Calculated properties

Compound & Symmetry & Functional & Result \\
\hline
TiTaMn2 & P4/mmm & r2SCAN & absorptive part of the interband relative permittivity at 0.5 eV 28; absorptive part of the interband relative permittivity at 0.75 eV 24; absorptive part of the interband relative permittivity at 1 eV 10; absorptive part of the interband relative permittivity at 1.25 eV 12; absorptive part of the interband relative permittivity at 1.5 eV 17; absorptive part of the interband relative permittivity at 2 eV 26 \\
Ni$_{7}$GaGe$_{2}$ & No. 139 & r2SCAN & absorptive part of the interband relative permittivity at 3 eV 9.6; absorptive part of the interband relative permittivity at 5 eV 6.6 \\
La$_{5}$In$_{2}$Ga & No. 55 & r2SCAN & absorptive part of the interband relative permittivity at 3 eV 10; absorptive part of the interband relative permittivity at 5 eV 5.3 \\
SrInGe & Pnma & r2SCAN & absorptive part of the interband relative permittivity at 3 eV 19; absorptive part of the interband relative permittivity at 5 eV 5.0 \\
La$_{3}$In & No. 194 & r2SCAN & absorptive part of the interband relative permittivity at 0.5 eV 71; absorptive part of the interband relative permittivity at 0.75 eV 45; absorptive part of the interband relative permittivity at 1 eV 39; absorptive part of the interband relative permittivity at 1.25 eV 33; absorptive part of the interband relative permittivity at 1.5 eV 36; absorptive part of the interband relative permittivity at 2 eV 23 \\
BaSrGa & No. 107 & r2SCAN+rVV10 & absorptive part of the interband relative permittivity at 3 eV 5.7; absorptive part of the interband relative permittivity at 5 eV 3.2 \\
V8Ga & Fmmm & r2SCAN & absorptive part of the interband relative permittivity at 0.5 eV 106; absorptive part of the interband relative permittivity at 0.75 eV 69; absorptive part of the interband relative permittivity at 1 eV 50; absorptive part of the interband relative permittivity at 1.25 eV 40; absorptive part of the interband relative permittivity at 1.5 eV 33; absorptive part of the interband relative permittivity at 2 eV 24 \\
NbZnBa₂O₆ & #225 & r2SCAN & absorptive part of the interband relative permittivity at 0.5 eV 13; absorptive part of the interband relative permittivity at 0.75 eV 5.8; absorptive part of the interband relative permittivity at 1 eV 1.6; absorptive part of the interband relative permittivity at 1.25 eV 2.6; absorptive part of the interband relative permittivity at 1.5 eV 0.91; absorptive part of the interband relative permittivity at 2 eV 0.15 \\
TiNb$_{3}$In$_{2}$C$_{2}$ & No. 156 & r2SCAN & absorptive part of the interband relative permittivity at 0.5 eV 59; absorptive part of the interband relative permittivity at 0.75 eV 33; absorptive part of the interband relative permittivity at 1 eV 29; absorptive part of the interband relative permittivity at 1.25 eV 29; absorptive part of the interband relative permittivity at 1.5 eV 21; absorptive part of the interband relative permittivity at 2 eV 17 \\
Mo$_{3}$Rh$_{5}$ & No. 65 & r2SCAN & absorptive part of the interband relative permittivity at 3 eV 28; absorptive part of the interband relative permittivity at 5 eV 8.1 \\
SrRhBN & No. 129 & r2SCAN & absorptive part of the interband relative permittivity at 0.5 eV 6.8; absorptive part of the interband relative permittivity at 0.75 eV 12; absorptive part of the interband relative permittivity at 1 eV 12; absorptive part of the interband relative permittivity at 1.25 eV 7.2; absorptive part of the interband relative permittivity at 1.5 eV 7.6; absorptive part of the interband relative permittivity at 2 eV 8.2 \\
SrMg$_{4}$Cu$_{2}$ & No. 136 & r2SCAN & absorptive part of the interband relative permittivity at 0.5 eV 88; absorptive part of the interband relative permittivity at 0.75 eV 66; absorptive part of the interband relative permittivity at 1 eV 45; absorptive part of the interband relative permittivity at 1.25 eV 31; absorptive part of the interband relative permittivity at 1.5 eV 23; absorptive part of the interband relative permittivity at 2 eV 14 \\
PaHIBr & No. 160 & r2SCAN+rVV10 & absorptive part of the interband relative permittivity at 0.5 eV 9.2; absorptive part of the interband relative permittivity at 0.75 eV 8.3; absorptive part of the interband relative permittivity at 1 eV 14; absorptive part of the interband relative permittivity at 1.25 eV 6.2; absorptive part of the interband relative permittivity at 1.5 eV 1.7; absorptive part of the interband relative permittivity at 2 eV 1.1 \\
Y$_{2}$Pd$_{3}$CuGe$_{4}$ & No. 115 & r2SCAN & absorptive part of the interband relative permittivity at 0.5 eV 54; absorptive part of the interband relative permittivity at 0.75 eV 36; absorptive part of the interband relative permittivity at 1 eV 26; absorptive part of the interband relative permittivity at 1.25 eV 20; absorptive part of the interband relative permittivity at 1.5 eV 20; absorptive part of the interband relative permittivity at 2 eV 9.8 \\
La$_{2}$Pt$_{5}$Ga$_{3}$ & No. 72 & r2SCAN & absorptive part of the interband relative permittivity at 3 eV 12; absorptive part of the interband relative permittivity at 5 eV 7.8 \\
Sc4Pd3Ge & R-3m & r2SCAN & absorptive part of the interband relative permittivity at 3 eV 7.7; absorptive part of the interband relative permittivity at 5 eV 14 \\
SrMg$_{2}$GeSi & No. 107 & r2SCAN & absorptive part of the interband relative permittivity at 3 eV 15; absorptive part of the interband relative permittivity at 5 eV 6.8 \\
La$_{2}$NiCu$_{5}$ & No. 63 & r2SCAN & absorptive part of the interband relative permittivity at 3 eV 12; absorptive part of the interband relative permittivity at 5 eV 5.3 \\
FeNiAu & No. 44 & r2SCAN & absorptive part of the interband relative permittivity at 3 eV 12; absorptive part of the interband relative permittivity at 5 eV 6.9 \\
HfNi$_{2}$Si$_{2}$ & No. 139 & r2SCAN & absorptive part of the interband relative permittivity at 0.5 eV 43; absorptive part of the interband relative permittivity at 0.75 eV 24; absorptive part of the interband relative permittivity at 1 eV 16; absorptive part of the interband relative permittivity at 1.25 eV 14; absorptive part of the interband relative permittivity at 1.5 eV 11; absorptive part of the interband relative permittivity at 2 eV 13 \\
Ni$_{2}$PdZn$_{8}$ & No. 12 & r2SCAN & absorptive part of the interband relative permittivity at 3 eV 14; absorptive part of the interband relative permittivity at 5 eV 7.4 \\
ZrCuAu & No. 107 & r2SCAN & absorptive part of the interband relative permittivity at 0.5 eV 31; absorptive part of the interband relative permittivity at 0.75 eV 29; absorptive part of the interband relative permittivity at 1 eV 33; absorptive part of the interband relative permittivity at 1.25 eV 25; absorptive part of the interband relative permittivity at 1.5 eV 22; absorptive part of the interband relative permittivity at 2 eV 25 \\
Hf3Cu4Si4 & Immm & r2SCAN & absorptive part of the interband relative permittivity at 0.5 eV 57; absorptive part of the interband relative permittivity at 0.75 eV 24; absorptive part of the interband relative permittivity at 1 eV 20; absorptive part of the interband relative permittivity at 1.25 eV 18; absorptive part of the interband relative permittivity at 1.5 eV 18; absorptive part of the interband relative permittivity at 2 eV 19 \\
La3BiS2 & P-3m1 & r2SCAN+rVV10 & absorptive part of the interband relative permittivity at 0.5 eV 31; absorptive part of the interband relative permittivity at 0.75 eV 26; absorptive part of the interband relative permittivity at 1 eV 15; absorptive part of the interband relative permittivity at 1.25 eV 11; absorptive part of the interband relative permittivity at 1.5 eV 8.1; absorptive part of the interband relative permittivity at 2 eV 4.5 \\
La$_{2}$AgSn$_{3}$ & No. 69 & r2SCAN & absorptive part of the interband relative permittivity at 0.5 eV 28; absorptive part of the interband relative permittivity at 0.75 eV 27; absorptive part of the interband relative permittivity at 1 eV 27; absorptive part of the interband relative permittivity at 1.25 eV 27; absorptive part of the interband relative permittivity at 1.5 eV 27; absorptive part of the interband relative permittivity at 2 eV 19 \\
Y6Rh5Cu & Cmmm & r2SCAN & absorptive part of the interband relative permittivity at 3 eV 9.7; absorptive part of the interband relative permittivity at 5 eV 8.8 \\
Y$_{8}$CSe$_{4}$S$_{3}$ & No. 166 & r2SCAN & absorptive part of the interband relative permittivity at 3 eV 2.8; absorptive part of the interband relative permittivity at 5 eV 5.6 \\
BaAu2Bi2 & I4/mmm & r2SCAN+rVV10 & absorptive part of the interband relative permittivity at 0.5 eV 28; absorptive part of the interband relative permittivity at 0.75 eV 14; absorptive part of the interband relative permittivity at 1 eV 12; absorptive part of the interband relative permittivity at 1.25 eV 10; absorptive part of the interband relative permittivity at 1.5 eV 10; absorptive part of the interband relative permittivity at 2 eV 13 \\
La$_{3}$FeBi & No. 160 & r2SCAN+rVV10 & absorptive part of the interband relative permittivity at 3 eV 21; absorptive part of the interband relative permittivity at 5 eV 8.5 \\
BiNbNiSe$_{3}$ & No. 11 & r2SCAN & absorptive part of the interband relative permittivity at 3 eV 11; absorptive part of the interband relative permittivity at 5 eV 7.3 \\
BaLaAuSi$_{3}$ & No. 69 & r2SCAN & absorptive part of the interband relative permittivity at 3 eV 15; absorptive part of the interband relative permittivity at 5 eV 8.5 \\
SrMgGe & No. 189 & r2SCAN & absorptive part of the interband relative permittivity at 0.5 eV 2.2; absorptive part of the interband relative permittivity at 0.75 eV 1.9; absorptive part of the interband relative permittivity at 1 eV 2.3; absorptive part of the interband relative permittivity at 1.25 eV 4.3; absorptive part of the interband relative permittivity at 1.5 eV 15; absorptive part of the interband relative permittivity at 2 eV 33 \\